First-principles data

Q: What does revTPSS give for lead replacing antimony (PbSb) (site 2 of 2) in hexagonal GeSb4Te7 (space group #164) (on 1 of 12 sublattice sites)?
A: The calculated E_LUMO − E_HOMO is 0.000 eV.

Q: What does PBEsol+D3(BJ) give for Ga2AlAsSb2 (space group #4)?
A: The calculated E_LUMO − E_HOMO is 0.000 eV.

Task: estimate the HSE06 result for P substituting for O in Cu2O (space group Pn-3m) (1 in 8).
Answer: calculated E_LUMO − E_HOMO 0.000 eV and maximum site-projected spin moment 0.093 μ_B

Q: What does PBE+D3(BJ) give for antimony replacing hafnium (SbHf) in ordered Hf0.5Ti0.5S2 (space group #164) (dopant: Sb, 11.1%) (remark: doubtful: the moment doesn't fit the electron count, so bands are partly filled on this k-mesh)?
A: The calculated E_LUMO − E_HOMO is 0.000 eV.